Q: What does MACE-MPA-0 (machine-learned potential) give for a B-for-C substitution in Hf₄AuZnC₂ (space group P-6m2) (1 in every 8 substituted)?
A: The substitutional energy is 1.10 eV.

Task: estimate the HSE06 hybrid DFT result for a Zr-for-Mg substitution in MgO₂ (space group Pa-3) (1 in every 8 substituted) (remark: doubtful: it includes the strain energy of another functional's geometry).
Answer: substitutional energy -2.34 eV

Task: estimate the PET-MAD-S 1.6 (machine-learned potential) result for a Ti-for-Ir substitution (site 1 of 2) in NbIr (space group Pmma) (1 in every 12 substituted).
Answer: substitutional energy 1.52 eV

Q: What does MACE-MPA-0+D3(BJ) (machine-learned potential) give for a Mn-for-Si substitution in wurtzite-stannite Cu₂CdSiS₄ (1 in every 4 substituted)?
A: The substitutional energy is 0.78 eV.

Q: What does DFT-LDA give for an In-for-Pb substitution (site 1 of 2) in NaScPb₂O₆ (space group R3) (1 in every 6 substituted) (remark: doubtful: it includes the strain energy of another functional's geometry)?
A: The substitutional energy is 0.16 eV.

Task: estimate the MACE-MPA-0 (machine-learned potential) result for a Cu-for-Ga substitution in Co₃GaAl₂ (space group P4/mmm) (1 in every 4 substituted).
Answer: substitutional energy 0.98 eV

Q: What does PET-OMat-S (machine-learned potential) give for a Sb-for-Sn substitution in MgCo₂Sn (space group P4/mmm) (1 in every 8 substituted)?
A: The substitutional energy is 0.04 eV.

Task: estimate the HSE06 hybrid DFT result for Cl substituting for S in KScS2 (space group R-3m) (1 in 14) (remark: doubtful: it includes the strain energy of another functional's geometry).
Answer: substitutional energy 0.70 eV

Q: What does SOGGA give for a Co-for-Ni substitution (8-fold site) in YbNi₅ (space group P6/mmm) (1 in every 30 substituted) (remark: doubtful: it includes the strain energy of another functional's geometry)?
A: The substitutional energy is 0.33 eV.

Q: What does GGA-PBEsol give for an Ag-for-Mg substitution in BaMgBiF (space group P4/nmm) (1 in every 8 substituted)?
A: The substitutional energy is 0.97 eV.

Q: What does GGA-PBEsol give for Ga substituting for Si in Cu2HgSiS3Te (space group Cm) (1 in 4)?
A: The substitutional energy is -0.05 eV.

Q: What does HSE06 hybrid DFT give for Na substituting for Sc in Sc4C3 (space group I-43d) (1 in 16) (remark: doubtful: it includes the strain energy of another functional's geometry)?
A: The substitutional energy is 5.17 eV.

Q: What does vdW-DF2 give for a Ga-for-Si substitution (site 3 of 5) in Si₅C (space group P2/m) (1 in every 20 substituted) (remark: doubtful: it includes the strain energy of another functional's geometry)?
A: The substitutional energy is 0.76 eV.

Q: What does LAK give for a Br-for-S substitution (next to 4 Mg) in Mg₃Cd₃S₂Se₄ (space group P3m1) (1 in every 8 substituted) (remark: doubtful: it includes the strain energy of another functional's geometry)?
A: The substitutional energy is 1.76 eV.

Task: estimate the GGA-PBEsol result for an Ir-for-W substitution in tetragonal WO₃ (space group P4/nmm) (1 in every 8 substituted) (remark: doubtful).
Answer: substitutional energy 7.16 eV

Q: What does HSE06 hybrid DFT give for Ni substituting for Co in UCoGa5 (space group P4/mmm) (1 in 4)?
A: The substitutional energy is -0.56 eV.

Q: What does PET-OMat-S (machine-learned potential) give for a Fe-for-Mn substitution in MnIr₄Ga₃ (space group I4/mmm) (1 in every 4 substituted)?
A: The substitutional energy is 0.64 eV.

Q: What does PET-OMAD-S (machine-learned potential) give for Ti substituting for Sc (6-fold site) in Sc5InAl2 (space group I4/mcm) (1 in 20)?
A: The substitutional energy is 0.53 eV.

Task: estimate the r2SCAN meta-GGA result for an Au-for-Ag substitution in Sc₄Ag₂CuAl (space group R-3m) (1 in every 8 substituted).
Answer: substitutional energy -1.24 eV

Q: What does r2SCAN+SOC give for an Au-for-Ag substitution in NbMo₅PtAg (space group Pmm2) (1 in every 4 substituted) (remark: doubtful: it includes the strain energy of another functional's geometry)?
A: The substitutional energy is -1.12 eV.

Q: What does SevenNet-l3i5 (machine-learned potential) give for an In-for-Pb substitution in pyrite-type PbO₂ (1 in every 8 substituted)?
A: The substitutional energy is -0.57 eV.

Task: estimate the DFT-LDA result for a Cd-for-Ag substitution in Ti₂Pd₃Ag (space group P4mm) (1 in every 4 substituted) (remark: doubtful: it includes the strain energy of another functional's geometry).
Answer: substitutional energy -0.25 eV

Q: What does GGA-PBEsol give for a Sr-for-La substitution in La₃HfBi₅ (space group P6₃/mcm) (1 in every 12 substituted)?
A: The substitutional energy is 0.44 eV.

Task: estimate the GGA-PBEsol result for a Be-for-Al substitution (site 1 of 2) in D022 TaAl₃ (1 in every 27 substituted).
Answer: substitutional energy 0.50 eV

Q: What does rMS-RPBEl give for a Cd-for-Mg substitution in MgLaPt₂Al₂ (space group P-3m1) (1 in every 6 substituted) (remark: doubtful: it includes the strain energy of another functional's geometry)?
A: The substitutional energy is 0.54 eV.

Q: What does r2SCAN meta-GGA give for an I-for-Te substitution in Hg₄S₂SeTe (space group I-42m) (1 in every 4 substituted)?
A: The substitutional energy is -0.08 eV.

Task: estimate the rev-vdW-DF2 result for a Rh-for-Ge substitution in alpha-GeTe (1 in every 16 substituted) (remark: doubtful: it includes the strain energy of another functional's geometry).
Answer: substitutional energy 0.60 eV

Q: What does DFT-LDA give for Na substituting for Rb in RbH2SeI (space group Pmma) (1 in 8) (remark: doubtful: it includes the strain energy of another functional's geometry)?
A: The substitutional energy is 0.71 eV.

Q: What does r2SCAN meta-GGA give for a Nb-for-Hf substitution in HfNiCuIn (space group P-3m1) (1 in every 8 substituted)?
A: The substitutional energy is 0.96 eV.

Task: estimate the GGA-PBEsol result for Sb substituting for Te (site 2 of 4) in Te (space group P212121) (1 in 32).
Answer: substitutional energy 0.36 eV

Task: estimate the optB88-vdW result for Zn substituting for Cu in CuInTe2 (space group I-42d) (1 in 8) (remark: doubtful: it includes the strain energy of another functional's geometry).
Answer: substitutional energy -0.10 eV

Task: estimate the MS0 result for Te substituting for Se in Pd2SeS3 (space group P21) (1 in 4) (remark: doubtful: it includes the strain energy of another functional's geometry).
Answer: substitutional energy 0.11 eV